DFT results

* KCuTe₂ [No. 66]: DFT-r2SCAN ρ 5.07 g cm⁻³, energy relative to the most stable decomposition products 52 meV atom⁻¹, E_coh per atom 2.86 eV/atom
* BaLa₂Se₄ [No. 122]: DFT-r2SCAN ρ 6.02 g cm⁻³, energy relative to the most stable decomposition products 14 meV atom⁻¹, E_coh per atom 5.22 eV/atom